ordered In0.5Al0.5N [Pna21] was studied in HSE, where its minimum vertical separation between the two lowest conduction bands near the CBM (HSE06, up to 5 eV) equals 2.62 eV.
Within HSE, ordered In0.25Al0.75P [P-43m] is found to have a minimum vertical separation between the two lowest conduction bands near the CBM (HSE06, up to 5 eV) of 0.01 eV.
Within HSE, ordered CdTe0.5Se0.5 [P-4m2] is found to have a minimum vertical separation between the two lowest conduction bands near the CBM (HSE06, up to 5 eV) of 2.20 eV.